First-principles data

Q: What does DFT-LDA give for NaGaAs [C2/m] (-2% biaxial strain in the (001) plane)?
A: The computed direct gap E_g,dir is 0.360 eV.

Task: estimate the DD-RSH-CAM result for O4Sr3Zn [#121].
Answer: computed direct gap E_g,dir 5.210 eV

Task: estimate the GGA-PBEsol result for Ba2LaO6Zr [#12] (P = 8 GPa).
Answer: lowest ω_opt(Γ) (< 0 if imaginary) 61.56 cm-1

Task: estimate the HSE result for Cd3HgS3Te [#7] (remark: doubtful: it includes the strain energy of another functional's geometry).
Answer: enthalpy of mixing ΔH_mix from the Pmn21 end members Hg4S3Te and Cd4S3Te 0.877 meV per atom